{"compound": "rhombohedral Cl1 F1 I1 Y1", "space_group": "R3m, rhombohedral", "method": "HSE06+D3(BJ)", "effective mass of electrons [mₑ]": 0.77}
{"compound": "BaMg2Cu2", "space_group": "I4/mmm", "method": "HSE06", "remark": "without LO-TO splitting", "ω_max(Γ) [cm^-1]": 221}